DFT results

At the MS-B86bl level, a neutral Mn vacancy in MnFeCo2 [I-4m2] (32-atom cell, from the pure elements) (remark: doubtful: it includes the strain energy of another functional's geometry) shows a defect formation energy of 1.48 eV.
At the PBEsol level, a neutral Si vacancy (11-fold site) in Ta2Ru3Si2 [R3m] (28-atom cell, from the pure elements) shows a defect formation energy of 5.13 eV.
At the r2SCAN+D4 level, v_Cd⁰ (site 2 of 4) in rhombohedral Mg₂Cd₄ZnSe₇ [R3m] (42-site supercell, all Δμ = 0 relative to the elemental phases) (remark: doubtful: it includes the strain energy of another functional's geometry) shows a defect formation energy of 4.03 eV.
At the HSE06 level, Y_Sc⁰ in tetragonal YScCu [I4mm] (27-site supercell, all Δμ = 0 relative to the elemental phases) (remark: doubtful: it includes the strain energy of another functional's geometry) shows a defect formation energy of 0.14 eV.